Relaxed structures from a DFT study of these cases:
- an O vacancy with added 2 F near the interface of amorphous HfO2 on amorphous SiO2 (model 2)
- an O vacancy near the interface of amorphous HfO2 on amorphous SiO2 (model 2)

They can include metastable forms and reference structures, such as a clean host or a free molecule. Learned potentials proposed many of the starting structures, and made any amorphous part.

A periodic cell (F2Hf40O149Si35, charge +1, net moment 1 μB), relaxed in r2SCAN:
226
Lattice="11 0 0 0 11 0 0 0 24.807" pbc="T T T"
O 3.15 1.667 -0.002
Hf 7.733 1.771 0.294
O 4.971 9.392 0.435
O 2.434 9.892 0.433
O 7.271 8.048 0.495
Hf 1.423 0.742 0.654
O 0.737 7.672 0.723
O 8.728 3.337 1.044
Hf 6.664 4.515 1.095
O 5.344 6.174 1.162
Hf 8.643 9.291 1.284
O 4.558 3.844 1.429
Hf 10.539 4.216 1.459
Hf 4.531 1.867 1.611
O 0.306 2.23 1.617
Hf 3.384 5.554 1.61
O 8.253 0.238 1.71
Hf 5.418 8.052 1.827
O 6.541 2.26 2.007
O 3.383 7.766 1.952
O 1.562 4.509 2.144
Hf 1.561 8.715 2.143
O 0.668 10.679 2.22
O 9.918 8.562 2.514
O 2.756 1.272 2.58
O 7.391 5.265 2.698
O 5.113 0.321 2.901
O 6.828 9.252 2.851
O 10.26 5.524 2.969
Hf 7.074 0.401 3.334
Hf 0.671 1.408 3.507
O 1.166 7.288 3.618
O 3.266 5.681 3.653
O 5.418 7.23 3.918
Hf 1.259 5.197 3.998
Hf 10.11 7.325 4.021
O 2.292 9.675 4.141
Hf 3.619 0.225 4.3
O 10.994 3.219 4.343
Hf 7.183 5.578 4.574
O 7.554 1.81 4.692
O 10.199 0.782 4.76
O 8.243 7.344 4.807
O 7.876 10.185 4.924
O 1.982 1.352 5.033
O 5.503 4.473 5.032
Hf 6.457 8.651 5.016
O 4.463 1.928 5.059
O 10.708 8.903 5.282
O 4.954 10.024 5.278
O 8.102 4.104 5.421
Hf 4.248 6.055 5.385
O 10.951 5.981 5.479
Hf 9.435 2.619 5.621
O 2.412 4.561 5.631
Hf 6.178 2.714 5.943
Hf 1.659 8.988 5.913
Hf 9.468 10.396 6.112
Hf 2.9 2.764 6.204
O 6.256 6.746 6.154
O 3.046 7.528 6.192
O 2.813 10.435 6.85
O 6.053 0.933 7.065
O 8.918 1.114 7.106
O 6.352 9.003 7.072
O 10 3.816 7.208
O 4.529 3.154 7.258
Hf 0.054 5.57 7.37
O 0.317 10.143 7.459
Hf 4.867 10.295 7.543
O 4.373 5.718 7.606
O 8.919 9.005 7.569
O 7.161 3.265 7.745
O 0.993 7.547 7.724
O 1.807 2.19 7.763
Hf 7.462 7.43 7.784
O 9.422 6.556 8.051
O 1.826 5.05 8.218
Hf 2.971 6.876 8.3
Hf 1.701 0.242 8.586
Hf 7.314 1.266 8.686
Hf 10.515 8.565 8.698
Hf 5.321 4.195 8.789
O 7.001 5.574 8.753
O 3.914 8.676 8.783
Hf 8.705 4.281 8.895
O 3.613 0.553 9.043
O 6.064 10.693 9.226
Hf 1.497 3.456 9.484
O 10.695 4.61 9.483
O 7.096 8.129 9.552
O 5.878 2.412 9.684
O 8.799 2.429 9.723
O 0.551 1.576 9.78
O 3.495 3.502 9.942
O 1.554 9.552 9.984
O 10.245 10.063 10.181
O 2.886 6.757 10.349
O 8.253 10.969 10.305
O 5.153 5.39 10.457
O 10.694 7.459 10.45
Hf 4.445 1.361 10.73
O 8.639 5.391 10.663
Hf 3.477 8.69 10.82
Hf 9.921 1.016 10.878
Hf 6.819 6.486 10.918
Hf 6.495 9.67 10.928
O 1.437 4.559 11.242
Hf 10.595 5.598 11.339
O 5.296 8.009 11.311
O 4.488 10.36 11.262
Hf 3.466 5.012 11.586
O 6.203 1.018 11.818
O 2.745 1.679 11.78
Hf 0.297 8.975 11.795
F 10.157 3.104 11.851
O 7.881 8.08 11.859
O 0.473 0.318 12.215
O 2.187 8.96 12.617
O 8.75 1.455 12.685
O 4.743 3.867 12.701
O 6.528 5.827 12.761
O 0.408 6.994 12.778
Si 1.738 1.126 12.916
O 7.369 10.183 12.938
Si 7.235 0.842 13.006
O 7.375 3.371 12.992
F 9.308 4.895 12.967
Si 8.97 3.182 13.106
O 9.849 9.316 13.06
O 2.88 6.07 13.189
Si 8.329 8.843 13.194
Si 6.122 4.403 13.362
Si 1.427 6.217 13.847
O 2.558 0.144 13.914
O 1.219 2.291 13.902
O 0.667 4.789 13.863
Si 2.405 9.575 14.152
O 6.766 1.17 14.491
O 9.795 3.03 14.48
O 7.963 8.118 14.56
Si 0.369 3.422 14.655
O 3.73 8.893 14.716
O 6.113 4.421 14.983
O 1.135 9.316 15.141
O 1.438 6.819 15.358
O 8.364 5.728 15.643
O 5.941 9.915 15.648
Si 6.073 0.506 15.789
Si 8.548 7.335 15.852
O 4.592 1.129 16.006
O 10.079 7.774 15.971
Si 4.688 8.95 16.006
Si 0.654 8.056 16.08
O 0.717 3.714 16.183
Si 7.173 4.734 16.161
O 5.232 7.476 16.302
O 7.767 3.366 16.773
O 6.98 0.881 17.072
O 2.707 2.457 17.18
O 7.689 7.738 17.173
O 3.88 9.487 17.294
Si 4.155 1.834 17.41
O 6.413 5.452 17.392
Si 6.243 7.039 17.492
Si 1.387 3.276 17.571
Si 6.933 2.368 17.733
O 0.943 8.287 17.656
O 5.368 2.836 17.802
O 0.241 2.454 18.384
O 1.863 4.493 18.545
O 4.057 0.757 18.606
Si 3.657 10.209 18.728
O 5.627 7.425 18.897
Si 0.861 9.078 19.089
O 2.122 10.067 19.143
O 7.568 2.297 19.187
O 10.575 10.055 19.249
O 9.65 4.258 19.594
Si 10.634 2.964 19.802
O 4.561 9.578 19.893
Si 2.062 4.403 20.164
O 8.185 10.882 20.169
Si 5.252 8.182 20.256
Si 8.183 1.47 20.415
O 0.861 8.096 20.377
O 9.765 1.84 20.545
O 7.88 6.178 20.511
O 9.079 8.434 20.478
Si 9.502 9.976 20.461
O 3.531 3.859 20.555
O 0.911 3.385 20.716
Si 9.102 5.156 20.831
O 1.883 5.83 20.847
O 6.584 8.477 21.095
O 4.311 7.234 21.151
Si 7.941 7.632 21.248
O 10.321 6.072 21.299
Si 0.732 6.826 21.372
O 5.977 4.146 21.609
O 7.335 1.905 21.716
Si 4.404 3.948 21.909
O 10.081 10.341 21.924
O 8.584 4.189 22.026
Si 7.21 3.403 22.348
O 4.264 2.465 22.612
Si 4.336 6.856 22.727
O 3.956 5.254 22.783
O 8.27 7.512 22.837
O 0.924 7.142 22.939
O 3.908 10.736 23.194
O 5.814 6.968 23.341
O 3.503 8.067 23.464
Si 10 10.827 23.456
Si 4.27 1.248 23.655
O 0.405 0.52 23.848
O 8.831 0.91 23.752
O 6.897 3.255 23.936
Si 7.273 7.015 24.009
Si 3.703 9.473 24.261
Si 0.968 6.5 24.438
O 9.671 9.614 24.492
O 7.691 5.621 24.634
O 5.557 1.195 24.684
O 10.884 5.301 24.694
O 2.425 5.871 24.757

A periodic cell (F2Hf40O149Si35, charge +2), relaxed in r2SCAN:
226
Lattice="11 0 0 0 11 0 0 0 24.807" pbc="T T T"
O 3.16 1.669 0.004
Hf 7.732 1.771 0.278
O 4.967 9.404 0.439
O 2.429 9.892 0.429
O 7.276 8.07 0.493
Hf 1.429 0.749 0.644
O 0.742 7.656 0.733
O 8.729 3.338 1.041
Hf 6.683 4.526 1.084
O 5.36 6.183 1.176
Hf 8.676 9.3 1.248
O 4.581 3.844 1.432
Hf 10.543 4.213 1.45
Hf 4.541 1.867 1.611
O 0.313 2.232 1.62
Hf 3.401 5.554 1.606
O 8.263 0.229 1.694
Hf 5.424 8.069 1.823
O 6.555 2.23 2.017
O 3.389 7.769 1.957
O 1.572 4.511 2.146
Hf 1.569 8.719 2.128
O 0.674 10.685 2.219
O 9.932 8.579 2.506
O 2.762 1.277 2.587
O 7.407 5.256 2.704
O 5.115 0.313 2.907
O 6.816 9.259 2.875
O 10.277 5.54 2.955
Hf 7.082 0.404 3.313
Hf 0.678 1.402 3.501
O 3.271 5.688 3.655
O 1.177 7.313 3.652
O 5.425 7.233 3.934
Hf 1.26 5.212 3.985
Hf 10.111 7.333 4.001
O 2.305 9.69 4.133
Hf 3.631 0.237 4.3
O 10.981 3.214 4.338
Hf 7.196 5.595 4.57
O 7.556 1.808 4.696
O 10.209 0.777 4.778
O 8.248 7.36 4.798
O 7.878 10.193 4.937
O 1.988 1.353 5.039
O 4.466 1.959 5.035
O 5.508 4.495 5.029
Hf 6.466 8.662 5.02
O 10.706 8.902 5.29
O 4.95 10.031 5.317
O 8.096 4.107 5.425
Hf 4.255 6.077 5.371
O 10.927 5.974 5.467
Hf 9.434 2.617 5.606
O 2.39 4.572 5.633
Hf 6.176 2.743 5.908
Hf 1.665 8.986 5.877
Hf 9.47 10.387 6.116
Hf 2.901 2.779 6.186
O 6.278 6.759 6.172
O 3.054 7.54 6.201
O 2.818 10.427 6.864
O 6.022 0.953 7.065
O 8.9 1.106 7.117
O 6.373 9.016 7.094
O 4.528 3.17 7.243
O 10.005 3.789 7.22
Hf 0.045 5.55 7.341
O 0.316 10.161 7.458
Hf 4.888 10.294 7.549
O 4.378 5.733 7.608
O 8.948 8.99 7.606
O 7.164 3.266 7.735
O 0.986 7.528 7.708
O 1.821 2.181 7.761
Hf 7.473 7.431 7.798
O 9.413 6.507 8.051
O 1.823 5.055 8.212
Hf 2.968 6.876 8.292
Hf 1.72 0.252 8.544
Hf 7.308 1.301 8.62
Hf 10.575 8.557 8.699
Hf 5.312 4.201 8.781
O 7.006 5.56 8.768
O 3.874 8.7 8.812
Hf 8.706 4.287 8.897
O 3.633 0.521 9.068
O 6.189 10.694 9.253
Hf 1.512 3.475 9.472
O 10.69 4.6 9.504
O 7.062 8.101 9.578
O 5.87 2.422 9.67
O 8.776 2.393 9.747
O 0.572 1.596 9.794
O 3.497 3.5 9.94
O 1.302 9.55 9.958
O 9.942 10.147 10.194
O 2.856 6.768 10.349
O 8.554 10.707 10.323
O 5.133 5.403 10.449
O 10.625 7.475 10.476
Hf 4.473 1.351 10.732
O 8.632 5.364 10.684
Hf 3.469 8.672 10.834
Hf 9.991 1.134 10.932
Hf 6.82 6.453 10.927
Hf 6.471 9.619 10.976
O 1.442 4.557 11.24
O 5.258 7.995 11.339
O 4.494 10.352 11.273
Hf 10.592 5.585 11.356
Hf 3.469 5.001 11.592
O 6.332 0.942 11.696
O 2.784 1.658 11.798
Hf 0.285 8.94 11.827
F 10.16 3.137 11.875
O 7.847 8.059 11.89
O 0.482 0.344 12.217
O 2.178 8.978 12.607
O 8.763 1.469 12.713
O 4.735 3.829 12.687
O 6.489 5.81 12.765
O 0.428 7.001 12.773
Si 1.763 1.131 12.934
Si 7.249 0.827 12.992
O 7.361 3.366 13.006
F 9.283 4.907 12.993
O 7.375 10.168 12.957
O 9.832 9.305 13.065
Si 8.952 3.203 13.153
O 2.889 6.066 13.188
Si 8.317 8.821 13.222
Si 6.095 4.387 13.377
O 0.653 4.796 13.831
O 2.55 0.137 13.94
O 1.23 2.308 13.894
Si 1.44 6.212 13.853
Si 2.394 9.566 14.166
O 6.68 1.178 14.431
O 9.806 3.039 14.501
O 7.958 8.106 14.587
Si 0.382 3.437 14.657
O 3.709 8.864 14.72
O 6.076 4.41 14.992
O 1.108 9.291 15.124
O 1.448 6.806 15.361
O 8.335 5.71 15.638
O 5.918 9.914 15.604
Si 6.034 0.505 15.758
Si 8.542 7.309 15.874
O 4.558 1.122 15.996
O 10.08 7.726 15.969
Si 4.684 8.939 16.003
Si 0.649 8.036 16.086
O 0.748 3.758 16.169
Si 7.145 4.724 16.17
O 5.245 7.473 16.299
O 7.755 3.354 16.756
O 6.969 0.876 17.019
O 2.694 2.458 17.182
O 7.694 7.716 17.196
O 3.887 9.483 17.291
Si 4.14 1.83 17.406
O 6.395 5.441 17.404
Si 6.238 7.031 17.506
Si 1.389 3.3 17.57
Si 6.923 2.349 17.713
O 0.942 8.28 17.653
O 5.362 2.826 17.782
O 0.222 2.488 18.359
O 1.872 4.51 18.543
O 4.054 0.755 18.602
Si 3.657 10.208 18.727
O 5.615 7.426 18.902
Si 0.86 9.077 19.087
O 2.12 10.065 19.131
O 7.557 2.271 19.164
O 10.572 10.053 19.234
O 9.635 4.272 19.59
Si 10.623 2.979 19.788
O 4.557 9.582 19.895
Si 2.062 4.409 20.164
O 8.185 10.88 20.173
Si 5.249 8.188 20.261
Si 8.18 1.47 20.405
O 0.861 8.1 20.377
O 9.76 1.848 20.526
O 7.877 6.189 20.517
O 9.084 8.44 20.482
Si 9.508 9.981 20.453
O 3.527 3.86 20.556
O 0.904 3.392 20.7
Si 9.1 5.168 20.833
O 1.885 5.833 20.854
O 6.583 8.487 21.096
O 4.311 7.239 21.157
Si 7.941 7.644 21.248
O 10.322 6.078 21.304
Si 0.734 6.83 21.373
O 5.977 4.153 21.606
O 7.339 1.916 21.709
Si 4.404 3.953 21.906
O 10.104 10.357 21.908
O 8.585 4.201 22.03
Si 7.212 3.412 22.34
O 4.269 2.471 22.613
Si 4.338 6.857 22.729
O 3.96 5.256 22.786
O 8.271 7.531 22.838
O 0.93 7.146 22.943
O 3.909 10.742 23.195
O 5.815 6.97 23.352
Si 10.02 10.839 23.436
O 3.505 8.067 23.471
O 8.831 0.898 23.749
Si 4.275 1.253 23.652
O 0.414 0.552 23.837
O 6.904 3.267 23.934
Si 7.277 7.031 24.008
Si 3.703 9.477 24.255
Si 0.978 6.494 24.434
O 9.721 9.616 24.474
O 7.708 5.644 24.644
O 5.564 1.201 24.681
O 10.899 5.289 24.686
O 2.437 5.87 24.761

A periodic cell (F2Hf40O149Si35), relaxed in r2SCAN:
226
Lattice="11 0 0 0 11 0 0 0 24.807" pbc="T T T"
Hf 7.713 1.772 0.303
O 4.957 9.383 0.425
O 2.421 9.894 0.431
O 7.251 8.029 0.487
Hf 1.397 0.735 0.653
O 0.712 7.693 0.704
O 8.71 3.336 1.035
Hf 6.625 4.508 1.088
O 5.307 6.166 1.135
Hf 8.601 9.283 1.299
O 4.514 3.846 1.419
Hf 10.517 4.218 1.46
Hf 4.503 1.868 1.606
O 0.281 2.224 1.605
Hf 3.346 5.554 1.611
O 8.22 0.241 1.714
Hf 5.394 8.034 1.82
O 3.36 7.761 1.942
O 6.507 2.296 1.986
O 1.533 4.505 2.135
Hf 1.539 8.71 2.151
O 0.641 10.669 2.211
O 9.878 8.546 2.515
O 2.73 1.26 2.567
O 7.364 5.283 2.668
O 6.815 9.237 2.825
O 5.095 0.329 2.888
O 10.224 5.507 2.976
Hf 7.049 0.385 3.349
Hf 0.645 1.403 3.505
O 1.134 7.261 3.573
O 3.237 5.668 3.65
O 5.394 7.218 3.891
Hf 1.237 5.178 4.003
Hf 10.092 7.315 4.032
O 2.266 9.654 4.141
Hf 3.591 0.209 4.291
O 10.987 3.215 4.331
Hf 7.154 5.553 4.555
O 10.169 0.777 4.733
O 7.526 1.805 4.677
O 8.222 7.32 4.817
O 7.862 10.166 4.905
O 1.951 1.335 5.027
O 5.479 4.445 4.998
Hf 6.435 8.626 4.997
O 4.428 1.905 5.06
O 4.946 10.01 5.229
O 10.7 8.903 5.267
O 8.095 4.098 5.4
Hf 4.223 6.024 5.396
O 10.957 5.988 5.481
Hf 9.418 2.612 5.621
O 2.397 4.54 5.631
Hf 6.147 2.688 5.949
Hf 1.641 8.984 5.944
O 6.22 6.703 6.122
Hf 9.452 10.39 6.105
Hf 2.87 2.74 6.219
O 3.025 7.512 6.176
O 2.797 10.43 6.838
O 6.033 0.919 7.034
O 6.33 8.959 7.029
O 8.907 1.111 7.076
O 10 3.817 7.18
O 4.505 3.148 7.252
Hf 0.056 5.575 7.384
O 8.896 8.989 7.529
O 0.304 10.139 7.471
Hf 4.848 10.275 7.518
O 4.351 5.703 7.602
O 7.129 3.267 7.731
Hf 7.452 7.388 7.74
O 0.978 7.56 7.731
O 1.796 2.189 7.782
O 9.389 6.522 8.025
O 1.818 5.045 8.232
Hf 2.958 6.878 8.306
Hf 1.703 0.215 8.649
Hf 7.284 1.256 8.704
O 6.971 5.565 8.733
O 3.938 8.649 8.747
Hf 10.463 8.602 8.715
Hf 5.302 4.179 8.792
Hf 8.694 4.28 8.869
O 3.621 0.559 9.034
O 6.053 10.618 9.129
Hf 1.47 3.431 9.499
O 10.686 4.604 9.461
O 7.155 8.103 9.512
O 5.858 2.384 9.693
O 8.815 2.439 9.664
O 0.515 1.548 9.776
O 3.478 3.505 9.953
O 1.698 9.591 10.023
O 10.237 9.995 10.192
O 8.051 0.133 10.335
O 2.898 6.769 10.35
O 10.738 7.444 10.417
O 5.156 5.364 10.464
O 8.629 5.387 10.638
Hf 9.834 0.946 10.837
Hf 4.418 1.38 10.777
Hf 3.493 8.717 10.808
Hf 6.548 9.642 10.819
Hf 6.808 6.484 10.909
O 1.416 4.569 11.244
O 4.569 10.364 11.22
Hf 10.583 5.611 11.317
O 5.324 7.988 11.256
Hf 3.442 5.041 11.582
Hf 0.286 9.021 11.748
O 2.675 1.688 11.753
F 10.129 3.089 11.834
O 7.904 8.088 11.827
O 5.977 1.248 12.076
O 0.429 0.308 12.213
O 2.187 8.964 12.613
O 8.682 1.478 12.65
O 4.707 3.944 12.741
O 6.534 5.863 12.768
O 0.367 7.003 12.775
Si 1.685 1.126 12.9
F 9.317 4.903 12.944
O 7.311 10.214 12.857
Si 7.17 0.873 13.026
O 9.83 9.353 13.043
Si 8.951 3.183 13.084
O 7.362 3.423 13.051
O 2.849 6.105 13.183
Si 8.308 8.89 13.152
Si 6.104 4.45 13.38
Si 1.394 6.239 13.835
O 2.538 0.161 13.892
O 1.188 2.287 13.902
O 0.668 4.795 13.881
Si 2.395 9.591 14.133
O 9.772 3.036 14.464
O 7.933 8.173 14.53
O 6.908 1.111 14.587
Si 0.343 3.424 14.645
O 3.729 8.933 14.715
O 6.076 4.478 15.005
O 1.134 9.342 15.142
O 1.402 6.84 15.353
O 8.342 5.77 15.633
O 5.942 9.91 15.721
Si 6.113 0.5 15.838
Si 8.517 7.384 15.817
O 4.63 1.148 16.004
O 10.047 7.825 15.955
Si 4.664 8.961 16.017
Si 0.628 8.085 16.063
O 0.679 3.695 16.186
Si 7.161 4.768 16.162
O 5.192 7.478 16.31
O 7.739 3.388 16.773
O 7.66 7.783 17.144
O 6.966 0.892 17.155
O 2.699 2.457 17.157
O 3.839 9.486 17.301
Si 4.152 1.844 17.398
O 6.425 5.481 17.414
Si 6.229 7.066 17.486
Si 1.373 3.265 17.559
O 0.91 8.307 17.647
Si 6.915 2.403 17.755
O 5.345 2.859 17.823
O 0.24 2.441 18.393
O 1.85 4.482 18.535
O 4.034 0.766 18.595
Si 3.629 10.22 18.728
O 5.62 7.458 18.894
Si 0.834 9.09 19.082
O 7.56 2.358 19.209
O 2.095 10.08 19.151
O 10.549 10.069 19.25
O 9.646 4.263 19.587
Si 10.625 2.965 19.802
O 4.534 9.595 19.898
O 8.162 10.904 20.147
Si 2.047 4.406 20.154
Si 5.23 8.2 20.256
Si 8.166 1.489 20.413
O 0.831 8.103 20.368
O 9.751 1.848 20.55
O 3.515 3.866 20.549
O 7.859 6.182 20.5
O 9.043 8.445 20.461
Si 9.469 9.986 20.454
O 0.899 3.391 20.718
Si 9.081 5.159 20.82
O 1.86 5.838 20.826
O 4.289 7.241 21.14
O 6.56 8.487 21.1
Si 7.916 7.635 21.242
O 10.297 6.078 21.289
Si 0.709 6.831 21.361
O 5.957 4.145 21.608
O 7.316 1.903 21.719
Si 4.384 3.949 21.907
O 10.034 10.341 21.924
O 8.561 4.188 22.011
Si 7.19 3.401 22.348
O 4.239 2.466 22.606
Si 4.313 6.862 22.718
O 3.933 5.259 22.772
O 8.251 7.505 22.826
O 0.902 7.14 22.928
O 3.887 10.736 23.187
O 5.794 6.974 23.322
O 3.479 8.07 23.453
Si 9.964 10.823 23.46
Si 4.243 1.248 23.653
O 0.38 0.496 23.844
O 8.812 0.923 23.75
O 6.872 3.246 23.931
Si 7.251 7.004 23.999
Si 3.684 9.473 24.259
Si 0.938 6.51 24.436
O 9.617 9.615 24.492
O 7.654 5.601 24.606
O 5.528 1.192 24.68
O 10.85 5.314 24.695
O 3.119 1.668 24.795
O 2.392 5.874 24.75

A periodic cell (F2Hf40O149Si35), relaxed in r2SCAN:
226
Lattice="11 0 0 0 11 0 0 0 24.807" pbc="T T T"
Hf 7.726 1.779 0.312
O 4.981 9.394 0.447
O 2.443 9.901 0.448
O 7.244 8.036 0.481
Hf 1.409 0.742 0.655
O 0.751 7.682 0.679
O 8.73 3.34 1.04
Hf 6.648 4.5 1.126
O 5.343 6.17 1.174
Hf 8.605 9.287 1.278
O 4.534 3.849 1.426
Hf 10.547 4.208 1.452
Hf 4.517 1.868 1.62
O 0.308 2.228 1.594
Hf 3.376 5.556 1.616
O 8.219 0.24 1.712
Hf 5.408 8.041 1.845
O 3.381 7.762 1.941
O 6.519 2.316 1.976
O 1.571 4.511 2.13
Hf 1.556 8.723 2.126
O 0.643 10.675 2.198
O 9.908 8.528 2.451
O 2.747 1.267 2.586
O 7.387 5.25 2.722
O 6.851 9.219 2.834
O 5.113 0.339 2.901
O 10.269 5.519 2.944
Hf 7.063 0.365 3.368
Hf 0.685 1.413 3.512
O 1.177 7.283 3.586
O 3.275 5.683 3.654
O 5.425 7.221 3.936
Hf 1.265 5.189 3.99
Hf 10.117 7.325 3.988
O 2.315 9.69 4.064
O 0.008 3.223 4.293
Hf 3.631 0.229 4.352
Hf 7.197 5.542 4.606
O 7.517 1.807 4.651
O 10.25 0.771 4.792
O 8.264 7.308 4.794
O 7.966 10.147 4.888
O 1.989 1.398 5.025
O 4.474 1.965 5.046
O 5.503 4.472 5.047
Hf 6.531 8.615 5.003
O 10.72 8.905 5.184
O 5.077 10.03 5.193
O 10.959 5.982 5.449
Hf 4.256 6.053 5.402
O 8.092 4.061 5.461
Hf 9.457 2.597 5.634
O 2.428 4.585 5.628
Hf 1.673 8.989 5.835
Hf 6.195 2.707 5.964
Hf 9.509 10.369 6.145
Hf 2.918 2.794 6.199
O 6.29 6.719 6.179
O 3.029 7.514 6.198
O 2.963 10.526 6.644
O 8.804 1.124 6.992
O 6.473 9.012 7.027
O 6.027 0.958 7.053
O 10.076 3.734 7.199
O 0.56 10.109 7.215
O 4.523 3.163 7.285
Hf 0.041 5.581 7.347
Hf 4.911 10.28 7.455
O 4.369 5.729 7.636
O 9.116 8.901 7.616
O 1.753 2.273 7.732
O 7.126 3.316 7.796
Hf 7.537 7.399 7.781
O 0.916 7.529 7.78
O 9.227 6.213 7.909
O 1.825 5.069 8.207
Hf 2.921 6.875 8.295
Hf 1.705 0.357 8.501
Hf 7.285 1.289 8.731
O 3.884 8.696 8.707
F 10.283 0.135 8.783
Hf 5.302 4.2 8.833
Hf 8.691 4.316 8.891
O 6.96 5.58 8.892
Hf 10.736 8.899 8.884
O 3.583 0.592 9.033
O 6.044 10.625 9.116
Hf 1.479 3.484 9.501
O 10.691 4.656 9.468
O 7.168 8.103 9.549
O 5.855 2.395 9.74
O 8.872 2.431 9.675
O 1.525 9.678 9.821
O 0.709 1.664 9.957
O 3.467 3.504 10.018
O 7.985 0.18 10.381
O 2.876 6.812 10.369
O 10.845 7.47 10.423
O 5.115 5.37 10.524
O 9.989 9.783 10.641
Hf 9.896 0.853 10.721
Hf 3.442 8.781 10.722
Hf 4.38 1.394 10.788
O 8.663 5.393 10.821
Hf 6.54 9.636 10.781
Hf 6.774 6.495 10.943
Hf 10.625 5.688 11.242
O 5.258 8.009 11.212
O 4.56 10.381 11.202
O 1.406 4.581 11.268
Hf 3.411 5.063 11.622
O 2.727 1.638 11.898
O 7.892 8.05 11.89
F 9.884 3.33 12.041
Hf 0.123 9.008 12.047
O 5.911 1.284 12.155
O 0.38 0.285 12.274
O 2.167 9.027 12.581
O 8.607 1.323 12.701
O 4.678 3.971 12.79
O 6.467 5.917 12.828
O 0.256 7.041 12.863
O 7.155 10.115 12.905
Si 1.641 1.119 12.955
O 7.408 3.558 13.047
Si 7.06 0.745 13.061
Si 8.81 2.876 13.185
O 2.689 6.004 13.276
Si 8.178 8.82 13.258
Si 6.07 4.49 13.415
O 9.692 9.317 13.358
O 0.307 4.834 13.799
O 1.055 2.336 13.855
Si 1.232 6.187 13.891
O 2.403 0.167 14.035
Si 2.372 9.573 14.134
O 9.624 3.035 14.548
O 6.898 1.069 14.624
Si 0.208 3.447 14.623
O 7.746 8.076 14.607
O 3.713 8.926 14.71
O 6.06 4.447 15.036
O 1.089 9.207 15.082
O 1.234 6.709 15.433
O 8.318 5.735 15.706
O 5.91 9.885 15.762
Si 6.075 0.474 15.876
Si 8.427 7.358 15.887
O 4.592 1.125 15.992
O 9.941 7.857 15.99
Si 4.624 8.938 16.032
O 0.666 3.768 16.118
Si 0.536 8.031 16.082
Si 7.122 4.738 16.211
O 5.131 7.45 16.335
O 7.69 3.356 16.82
O 2.629 2.428 17.082
O 6.905 0.875 17.201
O 7.584 7.741 17.225
O 3.78 9.474 17.298
Si 4.082 1.829 17.37
O 6.354 5.444 17.445
Si 1.337 3.286 17.497
Si 6.145 7.027 17.531
O 0.856 8.296 17.647
Si 6.835 2.389 17.795
O 5.266 2.849 17.81
O 0.168 2.491 18.306
O 1.866 4.467 18.485
O 3.954 0.763 18.575
Si 3.576 10.212 18.726
O 5.508 7.41 18.927
Si 0.783 9.079 19.084
O 2.046 10.065 19.153
O 10.501 10.06 19.239
O 7.45 2.359 19.257
O 9.603 4.284 19.562
Si 10.579 2.981 19.742
O 4.5 9.601 19.888
Si 2.037 4.385 20.11
O 8.123 10.904 20.154
Si 5.17 8.198 20.278
Si 8.126 1.489 20.426
O 0.792 8.091 20.365
O 9.713 1.855 20.483
O 3.495 3.842 20.536
O 7.833 6.188 20.494
O 9.01 8.453 20.483
Si 9.436 9.993 20.459
O 0.874 3.372 20.644
Si 9.053 5.164 20.815
O 1.832 5.821 20.764
O 6.519 8.479 21.094
O 4.227 7.267 21.182
Si 7.879 7.635 21.248
O 10.278 6.068 21.293
Si 0.698 6.807 21.346
O 5.941 4.128 21.606
O 7.316 1.893 21.757
Si 4.365 3.931 21.897
O 10.028 10.375 21.908
O 8.541 4.187 22.001
Si 7.175 3.402 22.363
O 4.23 2.449 22.598
O 3.903 5.243 22.75
Si 4.29 6.845 22.749
O 8.219 7.496 22.827
O 0.94 7.101 22.906
O 3.904 10.728 23.2
O 5.783 6.92 23.332
O 3.489 8.064 23.502
Si 9.978 10.836 23.455
Si 4.256 1.244 23.662
O 0.408 0.478 23.836
O 8.847 0.951 23.76
O 6.871 3.26 23.945
Si 7.239 6.987 24.015
Si 3.708 9.475 24.284
Si 0.977 6.489 24.424
O 9.61 9.616 24.463
O 7.677 5.603 24.64
O 5.543 1.193 24.681
O 10.893 5.291 24.678
O 2.435 5.865 24.743
O 3.136 1.669 24.804
